Calculated properties

Formula & Symmetry & Functional & Density of states at the Fermi level [per eV per atom] \\
\hline
SrMg11Pt & C2/m & r2SCAN & 0.54 \\
La$_{4}$Ni$_{3}$Si & Pmm2, no. 25 & r2SCAN & 0.82 \\
LaAm5N6 & C2/m & r2SCAN & 0.79 \\
Sr3Fe2TiO9 & P-3m1 & r2SCAN+U & 0.073 \\
Ta2MnRu & Fm-3m & r2SCAN & 0.71 \\
PdBiSb & Pmn21 & r2SCAN+rVV10 & 0.43 \\
Y$_{4}$RhSn$_{8}$ & Pmm2, no. 25 & r2SCAN & 0.42 \\
Nb$_{3}$Fe$_{8}$Ni & R3m, no. 160 & r2SCAN & 0.96 \\
ZrCo$_{5}$P$_{2}$ & Immm, no. 71 & r2SCAN & 0.51 \\
Bi$_{3}$IrO$_{7}$ & P$\bar{1}$, no. 2 & r2SCAN & 0.099 \\
ordered Ba$_{0.5}$Sr$_{0.375}$Ca$_{0.125}$ & C2/m, no. 12 & r2SCAN & 0.47 \\
Pd$_{8}$GeTe$_{2}$ & C2/m, no. 12 & r2SCAN & 0.37 \\
LaCoSiN & P4/nmm & r2SCAN & 0.36 \\
tetragonal Pd₉AuTe₂ & P4/mmm & r2SCAN & 0.59 \\
VPt$_{2}$Ag & P4/mmm, no. 123 & r2SCAN & 0.73 \\
V$_{12}$CrAl$_{3}$ & Pmmm, no. 47 & r2SCAN & 0.79 \\